Computed values

Compound & Symmetry & Case & Functional & Result \\
\hline
HgZnSeTe(11-20) & P3m1 & film thickness 8.6 Å & HSE03 & E_vac − E_VBM 5.86 eV \\
Ge5SiC2 & P3m1 & Ga substitutional on Ge (next to 3 Ge and 1 Si), 1 of 20 replaced & DFT-LDA & DOS near EF (about ±0.4 eV) 0.142 states/eV per atom \\
MoB2 (molybdenum diboride) & P6_3/mmc & (10-10) facet, film thickness 10.1 Å & DFT-LDA & E_vac − EF 4.86 eV \\
NiTe2 (nickel ditelluride) & Pa-3 & Co substitutional on Ni, 1 of 8 replaced & PW91 & calculated HOMO-LUMO energy gap ΔEHL 0.000 eV \\
MgZn & - & (100) thin film, film thickness ca. 8 Å, Miller–Bravais indices {11-20} in the hexagonal parent, Al substitution at the outermost Mg positions & AM05 & E_vac − EF 4.07 eV \\
LiBe2PbGe & P4/nmm & As substituting for Ge, 1 in 6 & PET-OMAD-S (machine-learned potential) & substitution energy E_sub -0.10 eV \\
Pt3GeSi & Cmcm & - & GGA-PBEsol & DOS near EF (about ±0.4 eV) 0.322 states/eV per atom \\
Sb2SeTe2 & R3m & free-standing 2D crystal, 1-layer & MACE-MPA-0+D3(BJ) (machine-learned potential) & E_form -0.09 eV per atom \\
Bi4S3Te3 & C2/m & sheet, 2 layers & PBE+D3(BJ) & cleaving energy 0.36 J/m² \\
6R-calcium disilicide & - & neutral vacant Si site (site 1 of 2), Ca-rich environment, 24 atoms per supercell & r²SCAN & formation enthalpy 0.35 eV \\
SrCaTi2O6 & - & (100) film, about 8 Å thick & GGA-PBE & a-axis lattice constant 5.474 Å; cell length b 7.882 Å; average distance from each atom to its closest neighbor 1.997 Å; vertical height h between the lowest and highest atoms 7.410 Å \\
In2Te5 (diindium pentatelluride) & Cmc2_1 & free-standing 2D crystal, 2 layers thick & PBE0@PBE & calculated Eg 2.17 eV \\